A PKA on the In sublattice of ordered In0.5Ga0.5As (CuAu-ordered zinc blende, PKA bonded to 4 As, 144-atom supercell, 0 K, recoil along [-0.52 -0.3 1], 24° from the nearest bond direction, impact parameter 1.1 Å to the As atom 2.4 Å ahead, single trajectory at E_PKA = 17.2 eV) was studied in HSE06 on r²SCAN geometries (remark: not checked against measurements), where its max. PE over trajectory frames (perfect lattice taken as zero) equals 14.21 eV.

Within r²SCAN molecular dynamics, a recoiling O atom in InGaZnO4 (layered, Ga/Zn-ordered structure, axes b < a < c, bonded to 3 In and 1 Zn, 182-atom cell at 0 K, kicked along [0.54 -0.85 1], 38° from pointing at a bonded neighbour, on a line that passes 0.7 Å from the O atom 4.7 Å ahead, one trajectory after a recoil of 18.8 eV) (remark: may be off, as a trajectory didn't conserve energy well) is found to have a potential energy relative to the perfect crystal at 2.99 fs of 1.55 eV, a potential energy relative to the perfect crystal at 3.74 fs of 2.45 eV, a potential energy relative to the perfect crystal at 6.04 fs of 6.15 eV, a potential energy relative to the perfect crystal at 8.54 fs of 8.74 eV, a potential energy relative to the perfect crystal at 12.49 fs of 7.31 eV and a potential energy relative to the perfect crystal at 18.91 fs of 7.89 eV.